Simulation summary

formula  space group  system  theory  remark  result
Ba2AgCu  Pmc21  strontium on the barium site (next to 4 Ag and 3 Cu), 1 in 16  r2SCAN+SOC  -  N(E) within ~0.4 eV of E_F 0.668 states/eV per atom
Al3NPAs  P1  oxygen on the nitrogen site (site 2 of 2), 1 in 4  r2SCAN  -  lattice constant a 3.872 angstrom; length of lattice vector b 5.952 angstrom; c lattice constant 9.540 angstrom; mean distance between the dopant and its 4 nearest neighbours 2.190 angstrom; volume change per atom 4.388 %
LaBiO4  I41/a  -  PBEsol  -  hole eff. mass (directional harmonic avg.) 2.890 m_e
Hf2Au8Zn  Immm  (001) facet, 6.3 Å film  PBEsol  doubtful  electron work function 4.52 eV
Cd3Zn2S3Te2  I-4m2  (100) facet, 8.4 Å film  PBEsol  -  VBM depth below vacuum 5.17 eV
Sr2PdAg  P21/m  (010) facet, 4.6 Å film  PBEsol  -  E_surf 0.69 J/m^2
TiRuPtAl  P4mm  (110) facet, 4.4 Å film  PET-OMat-S (machine-learned potential)  -  E_surf 1.62 J/m^2
TiCoSn  Pnma  Cd substituting for Sn, 1 in 8  r2SCAN  doubtful: the average over energy may be far from the value at the Fermi level itself, and can even change the other way  N(E) within ~0.4 eV of E_F 0.548 states/eV per atom
Na4AlGaF10  C2/m  -  AM05  doubtful: it includes the strain energy of another functional's geometry  ΔH_mix relative to Na2AlF5 (Immm) and Na2GaF5 (Immm) 2.115 meV/atom
Mg2Cd2Hg4Te7Se  I4mm  -  PBEsol  -  atomic volume 26.5 A^3/atom
Co2CuAl3  P4/mmm  (101) facet, 8.1 Å film  r2SCAN  doubtful: the cells may be in different spin or electronic states, so their differences needn't come from the stated change  N(E) within ~0.2 eV of E_F 0.325 states/eV per atom
AuAg4In  C2/m  (100) facet, 17.3 Å film  r2SCAN-L  -  N(E) within ~0.2 eV of E_F 0.292 states/eV per atom